Computed values

PBE+U run on tetragonal Ni2VP2O9 in #108 finished: computed gap between occupied and unoccupied bands at the sampled k-points (may overestimate the band gap, reported as 0 below 0.1 eV) = 2.99 eV
PBE+U run on orthorhombic Li2HgFeF7 in #74 finished: computed gap between occupied and unoccupied bands at the sampled k-points (may overestimate the band gap, reported as 0 below 0.1 eV) = 2.53 eV
PBE+U run on 6H-Ba3FeIr2O9 finished: computed gap between occupied and unoccupied bands at the sampled k-points (may overestimate the band gap, reported as 0 below 0.1 eV) = 0.00 eV
r2SCAN meta-GGA run on trigonal NdCrSO6 in #163 (remark: 4f levels left out) finished: computed gap between occupied and unoccupied bands at the sampled k-points (may overestimate the band gap, reported as 0 below 0.1 eV) = 2.60 eV
PBE+U run on K2La2V3O10 in I4/mmm finished: computed gap between occupied and unoccupied bands at the sampled k-points (may overestimate the band gap, reported as 0 below 0.1 eV) = 1.00 eV
DFT (PBE) run on hexagonal Mn4CAs2 in #189 finished: computed gap between occupied and unoccupied bands at the sampled k-points (may overestimate the band gap, reported as 0 below 0.1 eV) = 0.00 eV
r2SCAN meta-GGA run on orthorhombic CsScMn2F10 in #51 finished: computed gap between occupied and unoccupied bands at the sampled k-points (may overestimate the band gap, reported as 0 below 0.1 eV) = 0.00 eV
DFT (PBE) run on cubic V3Cr12Ni8B6 in #225 finished: computed gap between occupied and unoccupied bands at the sampled k-points (may overestimate the band gap, reported as 0 below 0.1 eV) = 0.00 eV
DFT (PBE) run on orthorhombic Sc3Mn2Si3 in #63 finished: computed gap between occupied and unoccupied bands at the sampled k-points (may overestimate the band gap, reported as 0 below 0.1 eV) = 0.00 eV
r2SCAN meta-GGA run on cubic K4MgMn3F12 in #229 finished: computed gap between occupied and unoccupied bands at the sampled k-points (may overestimate the band gap, reported as 0 below 0.1 eV) = 2.97 eV
DFT (PBE) run on cubic Sc6Ni7Tl8Ga8 in #225 finished: computed gap between occupied and unoccupied bands at the sampled k-points (may overestimate the band gap, reported as 0 below 0.1 eV) = 0.00 eV
PBE+U run on tetragonal Ca4RuMnO8 in #123 finished: computed gap between occupied and unoccupied bands at the sampled k-points (may overestimate the band gap, reported as 0 below 0.1 eV) = 0.00 eV